Calculated properties

cubic TiGe [F-43m]
functional: HSEsol
theoretical band gap: 0.67 eV

rhombohedral Al2PAs [R3m], biaxially strained by -3.6% in the (11-20) plane
functional: PBE+D4
theoretical band gap: 0.82 eV

trigonal Ga2AlP3 [P3m1], [11-20]–[1-100] shear strain: +3.6%
functional: HSE06@PBE
theoretical band gap: 2.07 eV

tetragonal Cs2PbSnBr6 [P4/mmm], P4/mmm-ordered, unlike-pair fraction 33%
functional: r2SCAN+D3(BJ)
theoretical band gap: 1.18 eV